Computed values

r²SCAN run on gallium zinc oxide (amorphous, 5 Ga per 1 Zn), Ga atom (with a share of the trapped electrons; neighbours O at 1.88, 1.93 and 1.94 Å; nearest metal Ga at 2.47 Å; 2.36 Å from the defect) at interstitial H (charge -1; as a hydroxyl; nearest metals Ga at 2.4 Å, Ga at 2.4 Å, Zn at 2.9 Å, Ga at 2.9 Å and Ga at 3.3 Å) (remark: a learned potential made the glass; metals trap two of the electrons, and in HSE06 such forms are almost never as stable as charge +1) finished: s-electron gain inside the atomic sphere vs. the same atom with no defect = 0.13
r2SCAN+rVV10 run on amorphous organosilicate dielectric (SiCOH) containing one -CH3 group per silicon atom (simulated as Si₂₂C₂₂O₃₃H₆₆), one Ar atom, in the limiting constriction of one cell, whose centre lies 1.81 Å from the nearest atom of the undistorted network, shortest contact 2.67 Å for Ar···H (remark: the glass is a bond-switching model; the top is approximate, as no saddle converged) finished: site-to-site jump distance across the barrier = 2.1 Å, maximum host-atom displacement between the endpoints of the migration step = 1.6 Å, hopping barrier for that one jump from its shallower minimum, using coarser settings = 0.00 eV, ΔE‡ for that one hop from the deeper to the shallower site (coarser settings) = 0.10 eV
HSE06+D3(BJ)//r2SCAN+rVV10 run on Ir_4 cluster on the clean α-Al₂O₃(0001) surface, minimum-energy configuration found, non-reacted with the surface (remark: the same calculation in r2SCAN+rVV10 missed its lab check; the program warned about an electronic state) finished: E_b = [n E_adatom/slab − E_cluster/slab − (n − 1) E_slab]/n = 2.12 eV, binding energy per atom relative to free atoms (positive = bound) = 4.15 eV, E_2 + E_2 − E_N (adsorbed clusters, N the total number of atoms) = 2.85 eV
LAK ΔSCF on r2SCAN geometries run on monoclinic-phase HfO₂(010) capacitor with W(110) electrodes and 5.6 excess O atoms per nm², O atom (bonded to 3 W at 2.06 to 2.23 Å and 1 Hf at 2.06 Å; 1.2 Å outside the electrode's outer plane) in a stack (remark: atoms' shifts narrowly missed their lab check; one small model of the interface; the shift's zero is unsure by a few tenths of an eV) finished: O 1s BE shift (reference: mean peak position in monoclinic HfO₂(010), 3–5.5 Å from the metal) = 0.26 eV
ωB97M-V/C-PCM//B3LYP-D4 run on InCl₂(H₂O)–NH₂ + H2O (aqueous In–N cleavage, InN cluster model), pure-water hydrolysis, 3 explicit water molecules added (remark: this method missed its lab check; the metal has fewer neighbors than in many solids, so may react far more easily than its film; the metal may hold too few waters; ωB97M-V's barriers on metals are below measured ones) finished: ΔG‡(25 °C, largest rise from reactants or any earlier minimum) = 56.5 kJ mol⁻¹, log10 of the pseudo-first-order Eyring rate constant per bond in s⁻¹ at 25 °C in pure water = 2.9
rev-vdW-DF2 run on elementary step SiCl₂F* → SiClF* + Cl* at the Co/Si-terminated (100) surface of CoSi finished: d_TS(Si-Cl), breaking bond = 2.68 Å, magnitude of the imaginary frequency at the transition state in the rigid-slab approximation = 82 1/cm, net Bader charge on the adsorbate in the activated complex = -0.38 e, ZPE correction to the forward barrier = -0.01 eV
B2GP-PLYP-D3(BJ)//ωB97X-D3(BJ) run on the gas-phase dissociative ionization e⁻ + GeF(NH2)2 → Ge(NH2)2 + F⁺ + 2 e⁻ (remark: not checked against measurements) finished: thermodynamic threshold energy at 0 K = 20.63 eV
LAK + Boltzmann transport with a constant relaxation time run on orthorhombic C2 W1 Y1 (Pnma), relaxed using the r2SCAN functional, b the shortest axis and c the longest (remark: the same calculation in r2SCAN missed its lab check on Hall coefficients for a constant mean free path; the mean Hall coefficient's sign depends on the scattering that is assumed; so anisotropic that a polycrystal's value can lie far from the mean) finished: ordinary low-field Hall coefficient R_H for B ∥ a at 295 K (negative for electrons) = 1.59 ×10⁻¹⁰ m³/C, ordinary low-field Hall coefficient R_H for B ∥ b at 295 K (negative for electrons) = -9.83 ×10⁻¹⁰ m³/C, ordinary Hall coefficient R_0 in the low-field limit (T = 295 K, H ∥ c, negative for electrons) = 6.78 ×10⁻¹⁰ m³/C, directional mean of the ordinary Hall coefficient for ω_cτ ≪ 1 at 295 K (R_H < 0 for electrons) = -0.485 ×10⁻¹⁰ m³/C
r²SCAN run on high-Σ asymmetric grain boundary in fcc Ir (Σ75, 52.2°, planes (3 4̄ 0)/(2 1̄1 10)) with interstitial O, site ranked 16 of 132 by stability with a machine-learned interatomic potential (1 = most stable), 0.9 solute atoms/nm² finished: nearest-neighbor O-Ir distance (shortest) = 1.92 Å, Bader charge of the O solute = -0.91 e, Voronoi cell volume of the O solute = 12.3 Å^3
r2SCAN+rVV10 with HSE06 band edges + a hydrogenic model with r2SCAN's band mass run on greenockite (cadmium sulphide), Cuᵢ defect (remark: a lower state may be missing; less sure for a partly filled d or f shell) finished: (+/0) level relative to the valence band maximum = 2.20 eV, (+/0) level's depth below the conduction band minimum = 0.03 eV
transition-state theory on optB88-vdW//r2SCAN+rVV10 run on bare W(110) slab, MoCl5 adsorbed on a full inhibitor layer of 1,3-diisopropylimidazol-2-ylidene (bound by IiPr → C9H15N2* + ½ H2; 1.3 per nm²), supercell area of 1.48 nm² (remark: not checked against measurements; the inhibitors move aside, over an unknown barrier; with estimated vibrations) finished: Arrhenius activation energy E_a,des for desorption of the intact molecule, T = 400 °C = 5.59 eV, log10 of the rate constant for non-dissociative desorption in s⁻¹ at 250 °C = -35.2, log10 of the rate constant for non-dissociative desorption in s⁻¹ at 400 °C = -23.2, log10 of the rate constant for non-dissociative desorption in s⁻¹ at 550 °C = -15.6
RPBE//rev-vdW-DF2 run on the reaction ScBr3* + AlH2* → AlH2Br* + ScBr2* on Al/Sc-terminated Al3Sc(111) finished: E_act vs. separately adsorbed reactants = 1.34 eV
r²SCAN run on amorphous In-Ga-Zn-O (In:Ga:Zn = 2:1:2), Ga atom (bonded to 5 O; 2.32 Å from the defect) at interstitial H (charge -1; as a hydroxyl; nearest metals Ga at 2.3 Å, In at 2.4 Å, Zn at 2.7 Å, In at 2.7 Å and Zn at 2.8 Å) (remark: not checked against measurements; a learned potential made the glass; it may ionize in a larger cell; metals trap two of the electrons, and in HSE06 such forms are almost never as stable as charge +1; without the cell's charged background, about 0.2 eV higher per unit of positive charge; with the core hole its sign may differ) finished: initial-state contribution to the Ga 1s binding energy shift from the average over Ga atoms in the defect-free film = 0.33 eV, initial-state Ga 1s core-level binding energy shift relative to the same atom in the defect-free structure = 0.47 eV
r2SCAN+rVV10 run on zinc blende GaN with Ca on 8.33% of the cation sites and Zr on 8.33% of the cation sites, stress-free, one quasi-random Ga40Ca4Zr4N48 cell finished: cell volume normalized per cation site = 24.17 Å^3
r²SCAN run on bixbyite indium(III) oxide, Fe_In defect, In site type: 6 × O at mean 2.19 Å, spin polarization 4 μB at q = +1 and 5 μB at q = 0 (remark: the host also self-traps holes; such energies were too low in their lab check) finished: vertical absorption energy for exciting a valence band electron to the defect at charge +1 = 1.65 eV
ωB97X-D3(BJ) run on gaseous HfF(NMe2)2, name: bis(dimethylamido)fluorohafnium finished: R_Hf–F = 1.936 Å, Hf–N interatomic distance (central atom to ligand) = 2.026 Å, angle between the Hf–F and Hf–N bonds = 119 °, θ_N-Hf-N = 122 °
rev-vdW-DF2 run on clean (101) facet of anatase-phase TiO₂, ordered monolayer of the alcohol C8H18O (R-OH → RO* + H*, R = octyl, H* on a surface anion), packing density 3.45 molecules/nm², 2 per supercell (remark: protons moved, so the layer isn't quite the equation's product) finished: number of gauche torsions along the tails, N_g = 0 per cell, number of adsorbate–surface bonds averaged over the molecules = 1 per molecule, mean bonding distance between oxygen in the molecule and titanium in the surface = 2.04 Å
ωB97M-V/SMD//B3LYP-D4 run on aqueous cleavage of the Si-Si bond of SiH2-SiH2 in the ring SiH2(SiH2)3 (a cluster model of amorphous silicon) by HF, 3 added explicit waters, c(etchant) = 1 mol/L, along the associative path (remark: this method missed its lab check) finished: free energy of the pre-reaction complex with respect to the isolated reactants at 25 °C = 29.3 kJ mol⁻¹, Gibbs activation energy ΔG‡ of TS1 measured from the separate reactants (2 H transfers with formation of the Si-F bond, 25 °C) = 72.0 kJ mol⁻¹, Gibbs free energy of the first intermediate (adduct) relative to the separated reactants at 25 °C = 68.3 kJ mol⁻¹, free energy of the Si–Si cleavage transition state TS2 at 25 °C relative to the reactants at infinite separation = 73.5 kJ mol⁻¹, ΔG of the second intermediate vs. separated reactants (bond broken, new group bound to the center, 25 °C) = 57.3 kJ mol⁻¹, Gibbs free energy of TS3 (2 H transfers) relative to the separated reactants at 25 °C = 59.6 kJ mol⁻¹
HSE06 run on trivalent silicon defect bonded to three Si atoms near the interface of Hf₀.₅Zr₀.₅O₂/SiO₂ on Si(001), 0.7 Å above the lower Si(001)/SiO₂ interface, in the Si, interface 4 (remark: one site in one model; one charge is only metastable; this method failed its lab check) finished: defect level for the vertical transition from charge +1 to 0, measured from the silicon valence band edge = 0.27 eV, Franck-Condon relaxation energy in charge state 0 after the vertical transition from +1 = 0.35 eV, ΔQ (+1/0) = 2.9 amu^½ Å
LAK with a full core hole on r2SCAN geometries run on amorphous In-Ga-Zn-O (In:Ga:Zn = 4:1:1), O atom (of a hydroxyl; neighbours Zn at 2.02 Å (which has 4 O), In at 2.25 Å (5 O), In at 2.40 Å (5 O); H at 0.992 Å; 0.99 Å from the defect) at interstitial H (charge +1; as a hydroxyl; nearest metals Zn at 2.5 Å, In at 2.6 Å, Ga at 2.6 Å, In at 2.7 Å and In at 3.0 Å) (remark: such values missed their lab check; a learned potential made the glass) finished: defect-induced shift of the same atom's O K-edge onset = 2.14 eV, O K-edge XAS centroid shift vs. the same atom in the defect-free structure = 1.13 eV
r²SCAN run on polar orthorhombic (Pca21) Hf₀.₅Zr₀.₅O₂ with La on 12.5% of the cation sites and compensating vacancies on 3.12% of the O sites, fully relaxed, one Hf₁₄Zr₁₄La₄O₆₂ special quasirandom structure (SQS), single-domain, x_1 along the long axis and x_3 along P, with P referenced to fluorite (remark: not checked against measurements) finished: piezo coefficient d31 = -5.3 pm/V, piezo coefficient d32 = -4.6 pm/V, piezo coefficient d15 = 0.5 pm/V, piezo coefficient d24 = 7.9 pm/V
r²SCAN run on aluminum at the Σ11 (113)[11̄0] symmetric tilt boundary of body-centered cubic Mo, substitutional at a Mo site 2.7 Å from the GB plane, one solute per 0.99 nm² (remark: this method missed its lab check) finished: segregation energy relative to a substitutional site in bulk Mo (negative = favorable segregation) = -0.02 eV
HSE06 on r2SCAN+rVV10 geometries run on Pca2_1 ZrO₂ (011) slab in vacuum (8 cation layers), polar axis along c, N-for-O substitution on the positive face and H⁺ adsorption on the negative face, 1 of each per 38 Å² cell (remark: this method missed its lab check; sensitive to the arrangement of H; the k-mesh can miss a band edge) finished: IE from the bulk valence band edge (P⁺ face) = 7.00 eV, bulk-based ionization potential (IP) of the negative polar face = 6.73 eV
r2SCAN+rVV10//rev-vdW-DF2 run on adlayer of OH on the Si-terminated (111) surface of NiSi₂, A = 1.15 nm² (remark: not checked against measurements; the surface itself rearranges; may be far too high, as forms that rebuild the surface were set aside) finished: adlayer formation energy per adsorbate at 13.0/nm², with gaseous H₂O and H₂ as reference states = -1.10 eV, adlayer formation energy per adsorbate at 15.6/nm², with gaseous H₂O and H₂ as reference states = -0.98 eV
ωB97M-V//ωB97X-D3(BJ) run on the gas-phase dissociation IrH(PF3)4⁺ → IrH(PF3)3 + PF3⁺ (remark: not checked against measurements) finished: ΔE of dissociation at 0 K = 5.00 eV
ωB97M-V/SMD//B3LYP-D4 run on scission of the B–O bond in the borosilicate glass model cluster B(OH)₂-OSi(OH)₃ by aqueous OH⁻, 3 added explicit waters, c(etchant) = 1 mol/L, along the associative path (remark: this method missed its lab check) finished: ΔG‡(25 °C, largest rise from reactants or any earlier minimum) = 44.3 kJ mol⁻¹, log10 of the per-bond transition state theory rate in s⁻¹ at 25 °C in 1 M etchant = 5.0
rev-vdW-DF2 run on β-Si3N4(0001) with 6.0 NH2 and 6.0 NH per nm², band of the symmetric N-H stretch of NH2 bonded to Si (one mode per cell) at the reacting site after the step N-H* + MoF6 → N-MoF5* + HF, 1.5 nm² cell (remark: the product may have lower forms) finished: average interatomic distance in the bonds that stretch = 1.022 Å
transition-state theory on RPBE with r2SCAN+rVV10's prefactor run on single W adatom on the Cu(111) surface whose outermost layer is one-quarter In (remark: not checked against measurements; the adatom is metastable, as it's lower once it enters or rearranges the surface; functionals disagree on its spin; the added element's arrangement is assumed) finished: jump rate per path along the easiest diffusion direction at 25 °C = 160 s⁻¹, jump rate per path along the easiest diffusion direction at 100 °C = 17000 s⁻¹, jump rate per path along the easiest diffusion direction at 250 °C = 3.4e+06 s⁻¹, jump rate per path along the easiest diffusion direction at 400 °C = 6.5e+07 s⁻¹
ωB97M-V//ωB97X-D3(BJ) run on the gas-phase dissociative electron attachment e⁻ + [GaBr3]2 → GaBr3⁻ + GaBr3 (remark: not checked against measurements) finished: thermodynamic threshold energy at 0 K = -1.13 eV
PBE0-D3(BJ) run on gas-phase reaction W(NtBu)2(OiPr)2 → W(NtBu)2(OiPr) + OiPr finished: W-O bond length to the leaving ligand in the reactant = 1.886 Å, total Wiberg-Mayer bond order to the leaving ligand = 0.84, relaxed stretching force constant of the bond being broken = 399 N/m, QTAIM charge of the leaving ligand in the reactant = -0.57 e, electronic bond dissociation energy without fragment relaxation = 457 kJ mol⁻¹
HISS + one-dimensional multiphonon theory with HSE06 coupling run on diamond cubic silicon, Zn_Si defect, M_tot = 1 μ_B at q = -1, M_tot = 0 μ_B at q = -2 (remark: this level is far from its measurements; other routes probably dominate; such values missed their lab check badly, and real capture can be far faster) finished: σ_n(T = 300 K) for direct multiphonon capture of an electron at a defect of charge -1 = 1.8e-19 cm²
PBEsol on r2SCAN+rVV10 geometries run on O-site vacancy at the (100)-plane 180° domain wall in Pca2₁ orthorhombic HfO₂, same tetragonal distortion in both domains, no polar-layer offset, q = 0, defect at nonpolar parent coordinates (0.25, 0.75, 0.25), 3-coordinate O site, 51 Å² of DW per defect, DW motion without O leaving its cation tetrahedron (remark: not checked against measurements; depends on the cell's width) finished: total barrier to moving the same area of domain wall with no defect present = 0.321 eV